Calculated properties

When a neutral tantalum vacancy defect in Co4IrTa (space group #216) (supercell of 24 atoms) is calculated with HISS (remark: doubtful: the run may have ended in a false, metastable or unconverged electronic or spin state), the DOS within ~0.4 eV of E_F is 0.302 states/eV per atom, the spin polarization ratio near the Fermi energy is 12.16 % and the net spin magnetic moment per cell is 32.79 Bohr magnetons. When rhenium substituting for tungsten (site 1 of 3) in MoW3Ta3 (space group #8) (substituted fraction x = 1/12) is calculated with r2SCAN+SOC, the DOS within ~0.4 eV of E_F is 0.590 states/eV per atom. When the neutral hydrogen interstitial in BiPd3Ca2 (space group #166) (supercell of 24 atoms) is calculated with DFT-PBEsol, the DOS within ~0.4 eV of E_F is 0.440 states/eV per atom. When potassium substituting for scandium in rock-salt ScS (substituted fraction x = 1/16) is calculated with DFT (r2SCAN), the DOS within ~0.4 eV of E_F is 0.506 states/eV per atom. We ran DFT (LDA) on Ag16SiGe (space group #12) (remark: doubtful) and found that its DOS within ~0.4 eV of E_F is 0.269 states/eV per atom. We ran DFT (LDA) on Al3Ni2Mn (space group #123) and found that its DOS within ~0.4 eV of E_F is 0.485 states/eV per atom, its spin polarization ratio near the Fermi energy is -4.27 % and its largest atomic spin magnetic moment is 2.670 Bohr magnetons. We ran DFT-PBEsol on Si substituting for Al in Ca2AlO4 (space group I4/mmm) (1 in 5) and found that its DOS within ~0.4 eV of E_F is 0.659 states/eV per atom. When a neutral C interstitial in Hf2Pt9Pd (space group P4/mmm) (24-atom cell) is calculated with DFT (LDA) (remark: doubtful), the DOS within ~0.4 eV of E_F is 0.554 states/eV per atom. We ran optB88-vdW on sulfur substituting for nitrogen (next to 1 Cr, 1 Ti and 4 W) in Cr2WTiN2 (space group #99) (substituted fraction x = 1/8) and found that its DOS within ~0.4 eV of E_F is 0.522 states/eV per atom. We ran DFT-PBEsol on a neutral Zr vacancy (site 1 of 2) in Zr2InS4 (space group P2/m) (28-atom cell) and found that its DOS within ~0.4 eV of E_F is 0.102 states/eV per atom. We ran DFT-PBEsol on BiSbAs2 (space group #6) and found that its DOS within ~0.4 eV of E_F is 0.169 states/eV per atom. We ran r2SCAN+SOC on a neutral germanium-on-palladium antisite (14-fold site) in Pd5La2Ge2 (space group #123) (supercell of 36 atoms) and found that its DOS within ~0.4 eV of E_F is 0.399 states/eV per atom. We ran hybrid DFT (HSE06) on AlW4NbN6 (space group #156) and found that its DOS within ~0.4 eV of E_F is 0.495 states/eV per atom, its isotropic shear modulus μ (Hill approximation) is 62.64 GPa, its Young's modulus E in the Hill approximation is 175.0 GPa, its elastic stiffness coefficient c11 is 320.5 GPa, its elastic stiffness coefficient c12 is 217.0 GPa and its elastic stiffness coefficient c13 is 257.0 GPa. We ran MS-B86bl on iron substituting for nickel (12-fold site) in Ni5TiSi (space group #123) (substituted fraction x = 1/20) and found that its DOS within ~0.4 eV of E_F is 0.445 states/eV per atom. When platinum substituting for gold in Al2AuZr2 (space group #127) (substituted fraction x = 1/8) is calculated with r2SCAN+SOC, the DOS within ~0.4 eV of E_F is 0.378 states/eV per atom. We ran optPBE-vdW on molybdenum substituting for vanadium in Cr3Si-type V3Ge (16.7% Mo-doped) and found that its DOS within ~0.4 eV of E_F is 1.131 states/eV per atom. When Ti substituting for Hf in HfTa2AlC2 (space group P63/mmc) (25% Ti) is calculated with r2SCAN+SOC, the DOS within ~0.4 eV of E_F is 0.261 states/eV per atom. When hafnium substituting for barium in Au2CaBa (space group #123) (substituted fraction x = 1/8) is calculated with hybrid DFT (HSE06), the DOS within ~0.4 eV of E_F is 0.532 states/eV per atom. We ran DFT (r2SCAN) on MnVTa (space group #74) (remark: doubtful: the cells may be in different spin or electronic states, so their differences needn't come from the stated change) and found that its DOS within ~0.4 eV of E_F is 0.910 states/eV per atom. When InTiHf2C (space group #123) is calculated with mTASK, the DOS within ~0.4 eV of E_F is 0.550 states/eV per atom. When a neutral tellurium vacancy defect (next to 1 Cu and 2 Pt) in CuPtTe4 (space group #10) (supercell of 48 atoms) is calculated with DFT-PBEsol, the DOS within ~0.4 eV of E_F is 0.517 states/eV per atom. When a neutral yttrium-on-zinc antisite in Zn2RuY (space group #139) (supercell of 32 atoms) is calculated with r2SCAN+rVV10, the DOS within ~0.4 eV of E_F is 0.378 states/eV per atom. When a neutral Co-on-Ge antisite in Ru3Co3Ge2Si4 (space group Amm2) (36-atom cell) is calculated with HISS, the DOS within ~0.4 eV of E_F is 0.218 states/eV per atom, the spin polarization ratio near the Fermi energy is 30.70 %, the net spin magnetic moment per cell is 10.86 Bohr magnetons and the largest atomic spin magnetic moment is 1.744 Bohr magnetons. When scandium substituting for calcium in PtZnCaGe2 (space group #119) (substituted fraction x = 1/5) is calculated with r2SCAN+SOC, the DOS within ~0.4 eV of E_F is 0.283 states/eV per atom.